crystal; space group; system; theory; mean atomic volume [Å^3/atom]
SnPb2S2Te; Immm, #71; -3% biaxial strain in the (001) plane; DFT (LDA); 25.4